Calculated properties

Au₄Cr (space group I4/m) by r2SCAN meta-GGA -> volume 17.1 Å3/atom
BeMg₃Te₄ (space group P-43m) by r2SCAN meta-GGA -> computed E_gap 2.94 eV
SnVO4 (space group I41md) by r²SCAN+U+rVV10 -> D_calc 5.94 g/cm3, E_hull (compound itself excluded from the hull) 40 meV atom⁻¹
Y3Ga3Si (space group Imm2), (001) surface, sites: 2 by RPA, on RPBE's structures -> CO adsorption energy (RPA) -1.03 eV
KSbSe₂ (space group P-1), neutral point defect V_Se by r²SCAN+rVV10 -> change in total cell magnetization due to one vacancy 0.00 μB
AsBi₃Te₂(1 1 0) slab (space group C2/c) by r²SCAN+rVV10 -> specific surface energy 0.24 J/m^2
Er₂S₂Te (space group Immm), start: r²SCAN, carriers: holes by G0W0 from r²SCAN (remark: without spin-orbit coupling) -> G0W0 hole effective mass along the lightest direction 0.19 mₑ, mh* (G0W0, heaviest direction) 1.93 mₑ, valence-band density of states mass from G₀W₀ 0.64 mₑ, assured valence-band density of states effective mass in the G0W0 approximation 0.60 mₑ, hole complexity factor (G0W0) 1.8, assured Nv*K* for holes from single-shot GW 1.8
AuBa (space group Pnma) by r²SCAN+rVV10 -> E_f -0.76 eV/atom
Al₂Ca₃O₆ (space group R-3m) by HSE06 hybrid DFT -> E_f -3.02 eV/atom [experiment: Al2Ca3O6 (Pa-3): formation enthalpy = -3587.8 kJ/mol (298.15 K)]
Na2GeTeO6 (space group P-31c) by r2SCAN meta-GGA -> shear modulus μ 40 GPa, Young's modulus 105 GPa
InSb₃Te₆ (space group R3m) by r²SCAN+rVV10 -> bulk modulus 31 GPa
LiScSeTe (space group P3m1) by HSE06 hybrid DFT -> computed smallest valence-to-conduction band separation at the same k-point 2.37 eV, computed E_gap with SO coupling 1.53 eV
AuO₆Sc₃(1 1 0) slab (space group P-1) by r2SCAN meta-GGA -> electron affinity at the semilocal level 4.35 eV, ionisation energy I at the semilocal level 6.62 eV
In₂SbSe (space group P4/mmm) by r²SCAN+rVV10 -> bulk modulus 62 GPa
As₄BeGe₂Zn (space group I-42m) by r²SCAN+rVV10 -> E_f -0.21 eV/atom
Sc3Ni4Ge4 (space group Immm) by r2SCAN meta-GGA -> D_calc 6.68 g/cm3, E_hull (compound itself excluded from the hull) -22 meV atom⁻¹, E_coh 4.97 eV/atom, density of states at the Fermi level 0.46 per eV per atom
BiO₁₂Sc₆ (space group R-3) by r2SCAN meta-GGA -> volume 11.8 Å3/atom
Mg₄Sn₂Sr (space group P4₂/mnm) by r2SCAN meta-GGA -> volume 26.3 Å3/atom
GeHf₃O₈ (space group I-42m), temperature: 300 by self-consistent phonons (a learned potential corrected by r²SCAN, on DFT's structure as the potential relaxed it when warm) -> static ω_min in the supercell (SCPH, r2SCAN-corrected ML potential, T = 300 K) 32 cm⁻¹, static-limit frequency of the lowest-lying mode that doubles the unit cell, from SCPH at 300 K with a machine-learned potential corrected to the r2SCAN level 32 cm⁻¹, static frequency of the lowest-lying zone-centre optic mode at 300 K by SCPH with an interatomic potential corrected to the r2SCAN level 88 cm⁻¹, σ^A (300 K, SCPH, r²SCAN-corrected MLIP, incl. zero-point motion) 0.19, mean atomic volume at 300 K by SCPH with an r²SCAN-corrected machine-learned force field 10.90 Å3/atom, SCPH phonon free energy at 300 K using a machine-learned potential corrected to r2SCAN 45.9 meV atom⁻¹
hexagonal antiperovskite Ba3SbN (space group P63/mmc) by r²SCANh -> volume 33.3 Å3/atom
ilmenite-type MgO₃Sn (space group R-3) by r²SCAN+rVV10 -> net magnetic moment μ 0.00 μB per atom
AlBi₂Ti₄ (space group I4/mcm) by r2SCAN meta-GGA -> volume 20.4 Å3/atom
Ta4Ni3 (space group P6/mmm), (10-12) surface, no spin by r2SCAN meta-GGA -> vacuum work function 4.22 eV
Bi₅Cd₂Ga(2 0 -1) slab (space group Cm) by DFT (PBEsol) (remark: perhaps lowered by a distortion) -> specific surface energy 0.35 J/m^2
Ba₈HPd₈Zn₈ (space group Cm), non-spin-polarized by r2SCAN meta-GGA -> E_f -0.51 eV/atom
Sc₅Sn(0 1 0) slab (space group Cmcm) by r2SCAN meta-GGA -> specific surface energy 1.13 J/m^2
La16VSi11 (space group P-4) by DFT (PBEsol) -> D_calc 5.61 g/cm3, E_hull (compound itself excluded from the hull) 141 meV atom⁻¹, density of states at the Fermi level 0.63 per eV per atom
Mg₂Pd₂Si (space group C2/c) by r2SCAN meta-GGA -> D_calc 5.76 g/cm3, E_hull (compound itself excluded from the hull) 33 meV atom⁻¹, E_coh 3.87 eV/atom, density of states at the Fermi level 0.31 per eV per atom
Ni₃P₄Sc₂ (space group Cmce) by r2SCAN meta-GGA -> net magnetic moment μ 0.00 μB per atom
ZnBe2Te3 (space group Cc), (22-1) surface by r2SCAN meta-GGA -> specific surface energy 0.54 J/m^2
AsLiMnO₅ (space group P-1) by r²SCAN+U+rVV10 -> shear modulus μ 72 GPa, Young's modulus 176 GPa
Ag₃LiMg(0 1 0) slab (space group P2₁/m) by r2SCAN meta-GGA -> specific surface energy 0.85 J/m^2